[HSE06 on r2SCAN geometries] amorphous indium gallium zinc oxide with an atomic ratio of In:Ga:Zn = 2:1:1, In atom (neighbours O at 2.08, 2.13, 2.32, 2.37 and 2.49 Å; H at 1.77 Å; nearest metal In at 3.27 Å; 1.77 Å from the defect) at an O vacancy with one H 2.6 Å away (charge -1; as H on metal; the missing O was bonded to 3 In; the metals nearest to the vacant site are In at 1.7 Å, In at 1.8 Å, In at 2.3 Å, In at 3.1 Å and Ga at 3.4 Å) (remark: such values missed their lab check, which had only other elements; a learned potential made the glass; it may ionize in a larger cell; metals trap two of the electrons, and in HSE06 such forms are almost never as stable as charge +1): ¹¹⁵In NMR quadrupolar coupling parameter C_Q = -379 MHz, η (EFG) = 0.58
[LAK on r2SCAN geometries] amorphous In-Ga-O with In:Ga = 1:5, In atom (bonded to 5 O; 3.95 Å from the defect) at interstitial H (charge +1; as a hydroxyl; nearest metals Ga at 2.3 Å, Ga at 2.5 Å, In at 2.5 Å, Ga at 2.6 Å and Ga at 3.0 Å) (remark: such values missed their lab check, which had only other elements; a learned potential made the glass): ¹¹⁵In NMR quadrupolar coupling parameter C_Q = 290 MHz
[r2SCAN] amorphous In-Ga-O with In:Ga = 1:2, In atom (bonded to 6 O; 3.59 Å from the defect) at interstitial H (charge -1; as a hydroxyl; nearest metals Ga at 2.4 Å, In at 2.6 Å, Ga at 2.7 Å, Ga at 2.8 Å and Ga at 3.1 Å) (remark: such values missed their lab check, which had only other elements; a learned potential made the glass; metals trap two of the electrons, and in HSE06 such forms are almost never as stable as charge +1; includes a lasting rearrangement of the glass): ¹¹⁵In NMR quadrupolar coupling parameter C_Q = -181 MHz, η (EFG) = 0.84
[LAK on r2SCAN geometries] amorphous indium gallium zinc oxide with an atomic ratio of In:Ga:Zn = 2:1:3, In atom (with a share of the trapped electrons; neighbours O at 2.25, 2.27, 2.31, 2.36 and 2.41 Å; nearest metal Zn at 3.03 Å; 1.91 Å from the defect) at an O vacancy (charge 0; the missing O was bonded to 3 In; nearest metals In at 1.9 Å, In at 2.0 Å, In at 2.6 Å, Ga at 2.7 Å and Ga at 3.2 Å) (remark: such values missed their lab check, which had only other elements; a learned potential made the glass): ¹¹⁵In NMR quadrupolar coupling parameter C_Q = 157 MHz, η (EFG) = 0.64
[r2SCAN] amorphous indium gallium zinc oxide with an atomic ratio of In:Ga:Zn = 10:1:1, In atom (bonded to 5 O; 2.45 Å from the defect) at an O vacancy (charge +2; the missing O was bonded to 3 In and 1 Ga; nearest metals Ga at 2.0 Å, In at 2.3 Å, In at 2.4 Å, In at 2.9 Å and In at 3.5 Å) (remark: such values missed their lab check, which had only other elements; a learned potential made the glass; includes a lasting rearrangement of the glass; the sign means little, as η is near 1): ¹¹⁵In NMR quadrupolar coupling parameter C_Q = -189 MHz, η (EFG) = 0.91
[HSE06 on r2SCAN geometries] amorphous In-Zn oxide (In:Zn = 2:1), In atom (bonded to 5 O; 2.60 Å from the defect) at two interstitial H from a split H2 (charge 0; as one H on metal and a hydroxyl; the metals nearest to either H are Zn at 1.6 Å, Zn at 1.7 Å, In at 2.6 Å, Zn at 2.6 Å and In at 2.6 Å) (remark: such values missed their lab check, which had only other elements; a learned potential made the glass): ¹¹⁵In NMR quadrupolar coupling parameter C_Q = 401 MHz
[LAK on r2SCAN geometries] amorphous In2O3, In atom (with a share of the trapped electrons; neighbours O at 2.09, 2.14, 2.21 and 2.22 Å; nearest metal In at 3.16 Å; 4.34 Å from the defect) at interstitial H (charge -1; as a hydroxyl; nearest metals In at 2.5 Å, In at 2.7 Å, In at 2.8 Å, In at 2.9 Å and In at 2.9 Å) (remark: such values missed their lab check, which had only other elements; a learned potential made the glass; it may ionize in a larger cell; metals trap two of the electrons, and in HSE06 such forms are almost never as stable as charge +1; includes a lasting rearrangement of the glass): ¹¹⁵In NMR quadrupolar coupling parameter C_Q = 226 MHz, η (EFG) = 0.28
[LAK on r2SCAN geometries] amorphous In-Ga oxide (In:Ga = 1:1), In atom (bonded to 5 O at 2.04 to 2.27 Å), defect-free, quenched sample 5 (remark: such values missed their lab check, which had only other elements; a learned potential made the glass; the sign means little, as η is near 1): ¹¹⁵In NMR quadrupolar coupling parameter C_Q = 101 MHz